Calculated properties

Q: What does r2SCAN molecular dynamics give for one impact of a neutral 25 eV Cl atom on silicon (100) (clean p(2×2) buckled-dimer starting surface, added fluorine coverage 13.5 nm⁻²) (incident along the normal, aimed at a point 0.1 Å from the highest Si atom, on a line that passes 1.30 Å from F 0.8 Å above the top and 1.50 Å from F 0.6 Å above the top, slab at 0 K) (remark: not checked against measurements; one trajectory, not a mean)?
A: The relaxed depth of the Cl that stays below the host's highest atom, negative above it is -1.4 angstrom, the number of slab bonds broken and not re-formed between the remaining atoms after relaxation is 5 and the N<sub>new</sub>, new bonds in the slab between remaining atoms after relaxing is 5.